We ran r²SCAN+U on triclinic NiWSiO₆ in P1 and found that its mass per unit volume is 5.72 g/cm³ and its decomposition energy (negative if stable) is 35 meV per atom.

We ran r2SCAN on Heusler Co₂MnGa and found that its mass per unit volume is 8.80 g/cm³, its decomposition energy (negative if stable) is 1 meV per atom, its E_coh is 4.10 eV per atom and its density of states at the Fermi energy is 0.60 per eV per atom.

We ran r2SCAN on monoclinic Ga₂HfO₃ in Pc and found that its mass per unit volume is 7.44 g/cm³, its decomposition energy (negative if stable) is 41 meV per atom, its E_coh is 5.88 eV per atom and its density of states at the Fermi energy is 0.05 per eV per atom.

We ran r2SCAN on the (130) surface plane of orthorhombic AgNiO₃ in Cmmm and found that its workfunction is 4.93 eV.